Task: estimate the HSE06 result for a neutral As vacancy defect (site 4 of 4) in RbCdGeAs2 (P-1) (40-atom cell, μ_i = μ_i(pure element)) (remark: doubtful: it includes the strain energy of another functional's geometry).
Answer: formation energy 1.77 eV